InNZr2 (R-3m), (11-20) surface plane, 6.5-Å-thick slab; HSE12s; calculated E_gap 0.0 eV